Simulation summary

Formula & Symmetry & Case & Method & Remark & Result \\
\hline
HfSnS3Te & Cm, #8 & neutral Hf vacancy (VHf) (5-fold site), 24-atom supercell & r²SCAN+D3(BJ) & doubtful: the average over energy may be far from the value at the Fermi level itself, and can even change the other way & D(E) averaged from about 0.4 eV below to about 0.4 eV above E_F 0.082 states/eV per atom \\
Pd5Sn & Cmmm, #65 & (100) face, 8.0 Å thick & HISS & - & calculated band gap E_g 0.00 eV \\
La2RhAs2 & P63/mmc, #194 & (11-20) face, 8.5 Å thick & EV93 & - & calculated band gap E_g 0.00 eV \\
PtNi4CuAl4 & Amm2, #38 & (010) face, 3.8 Å thick & r2SCAN & - & average nearest-neighbour interatomic distance 2.471 angstrom; height difference between the highest and lowest nuclei in the film 2.225 angstrom; separation of the closest pair of atoms 2.409 angstrom \\